Calculated properties

Task: estimate the r2SCAN+rVV10 result for a single ruthenium adatom on titanium (0001) subjected to 1.5% in-plane biaxial compression (remark: this method missed its lab check on metal adatoms).
Answer: adsorption energy from the free atom (negative if bound) -6.543 eV

Q: What does a collision-limit estimate on r2SCAN-D4//PBE0-D3(BJ) with Lindemann falloff give for the gas-phase reaction Al(CH3O)(CH3)2 → Al(CH3)2 + CH3O (remark: not checked against measurements)?
A: The log10 of an upper bound on the rate constant in s⁻¹ (300 °C, in 100 Pa of N2) is -23.6.

Task: estimate the HISS result for an O vacancy defect in C-type yttrium sesquioxide (overall spin moment 0 μB when the defect charge is +2, 1 μB when it is +1) (remark: this method missed its lab check).
Answer: transition level above valence band (+2/+1) 3.60 eV and transition level below conduction band (+2/+1) 2.83 eV

Q: What does r²SCAN give for tetragonal platinum silver phosphide Pt₅AgP [P4/mmm] (r2SCAN-optimized geometry) (remark: the lattice has imaginary phonons at 295 K in one or more functionals)?
A: The ballistic conductance per area (across the (001) plane) is 0.818 ×10¹⁵ S/m², the ballistic conductance per area (across the (100) plane) is 0.826 ×10¹⁵ S/m², the ballistic conductance per area (across the (110) plane) is 0.822 ×10¹⁵ S/m², the ballistic conductance per area (across the (101) plane) is 0.840 ×10¹⁵ S/m² and the ballistic conductance per area (across the (111) plane) is 0.819 ×10¹⁵ S/m².

Q: What does r2SCAN with half a core hole give for an O atom (of a hydroxyl; neighbours Ga at 1.88 Å (which has 4 O), Ga at 2.08 Å (5 O); H at 0.977 Å; 0.98 Å from the defect) at interstitial H (charge +1; as a hydroxyl; nearest metals Ga at 2.4 Å, Ga at 2.5 Å, Ga at 2.5 Å, Ga at 2.7 Å and Ga at 2.8 Å) in a-Ga₂O₃ (remark: such values missed their lab check; a learned potential made the glass)?
A: The shift of the onset of the O K-edge absorption (relative to the same atom without the defect) is 1.41 eV and the shift of the centroid of the O K-edge absorption (relative to the same atom without the defect) is 1.66 eV.

Q: What does HSE06 on r2SCAN geometries give for a Ga atom (bonded to 4 O; 3.10 Å from the defect) at an O vacancy holding one H (charge +1; as H on metal; the missing O was bonded to 1 In, 1 Ga and 1 Zn; nearest metals Zn at 1.7 Å, Ga at 2.0 Å, In at 2.6 Å, Ga at 3.1 Å and Ga at 3.2 Å) in amorphous In-Ga-Zn oxide (In:Ga:Zn = 1:3:2) (remark: such values missed their lab check; a learned potential made the glass)?
A: The quadrupole coupling C_Q of ⁷¹Ga is 17.0 MHz.

Q: What does r2SCAN+rVV10 give for Au adatom on a free-standing 1T-HfS₂ monolayer containing a single top-layer S vacancy (transition-state structure for through-plane migration across the sheet) (remark: the spin state depends on the k-mesh)?
A: The Hirshfeld moment of Au is 0.04 μB and the net spin moment is 1 μB.

Task: estimate the HSE06//r2SCAN+rVV10 result for the reaction HF(g) → HF(surface, split or whole) on initially bare AlN(10-10), after adsorbing 3.2 HF per nm² (0.93 nm² cell) (remark: not checked against measurements).
Answer: mean reaction energy (from zero up to this coverage) -3.54 eV and mean reaction energy (from 2.2 per nm² up to this coverage) -3.22 eV

Task: estimate the DLPNO-CCSD(T)/CBS//B3LYP-D4 plus ωB97M-V/SMD solvation result for Si–O bond cleavage at SiF₂-O in the SiF₂O(SiH₂O) ring (a cluster model of strained SiO₂) by HF in aqueous solution (1 M etchant, 3 more waters treated explicitly, associative channel) (remark: this method missed its lab check).
Answer: Gibbs energy of the reactant complex relative to the separated reactants (25 °C) 34.3 kJ/mol, Gibbs energy of the first intermediate relative to the separated reactants (adduct, 25 °C) -16.1 kJ/mol, Gibbs energy of the second transition state relative to the separated reactants (Si-F forms and 2 H transfers, 25 °C) 20.6 kJ/mol, Gibbs energy of the second intermediate relative to the separated reactants (adduct, 25 °C) -44.3 kJ/mol, Gibbs energy of the third intermediate relative to the separated reactants (adduct, 25 °C) -52.1 kJ/mol and Gibbs energy of the third transition state relative to the separated reactants (Si-O breaks, 25 °C) -42.6 kJ/mol

Task: estimate the PBEsol + Boltzmann transport with a constant mean free path result for tetragonal intermetallic Zr₂Ir [I4/mcm] (r2SCAN-optimized geometry) (remark: not checked against measurements; the lattice has imaginary phonons at 295 K in one or more functionals).
Answer: transverse orbital magnetoresistance Δρ/ρ (averaged over three axes, with field times mean free path at 100 T nm) 2.0 %, transverse orbital magnetoresistance Δρ/ρ (averaged over three axes, with field times mean free path at 1000 T nm) 51 %, longitudinal orbital magnetoresistance Δρ/ρ (averaged over three axes, with field times mean free path at 100 T nm) 0.96 % and longitudinal orbital magnetoresistance Δρ/ρ (averaged over three axes, with field times mean free path at 1000 T nm) 17 %

Q: What does transition-state theory on rev-vdW-DF2//r2SCAN+rVV10 give for the reaction C4H9S* + H2 → BuSH + H* at a full inhibitor layer of butanethiol (bound by BuSH + OH* → C4H9S* + H2O; 3.3 per nm²) on a-HfO₂ slab with 6.7 surface OH per nm² (supercell area 1.19 nm², p_gas = 10 Pa) (remark: r2SCAN+rVV10 missed its lab check on layers' densities and losses; one patch of a glass that a learned potential made)?
A: The log10 of the net rate per site in s⁻¹, ignoring competing reactions (150 °C) is -19.2, the log10 of the net rate per site in s⁻¹, ignoring competing reactions (250 °C) is -15.0, the log10 of the net rate per site in s⁻¹, ignoring competing reactions (350 °C) is -12.1 and the log10 of the net rate per site in s⁻¹, ignoring competing reactions (450 °C) is -10.1.

Q: What does HSE06 on r2SCAN geometries give for an O atom (bonded to 2 In and 1 Ga; 2.73 Å from the defect) at an O vacancy holding one H (charge -1; as H on metal; the missing O was bonded to 1 In, 2 Ga and 1 Zn; nearest metals Ga at 1.8 Å, Ga at 2.1 Å, In at 2.3 Å, Zn at 2.4 Å and In at 3.7 Å) in amorphous InGaZnO4 (remark: such values missed their lab check; a learned potential made the glass; metals trap two of the electrons, and in HSE06 such forms are almost never as stable as charge +1)?
A: The quadrupole coupling C_Q of ¹⁷O is 4.95 MHz.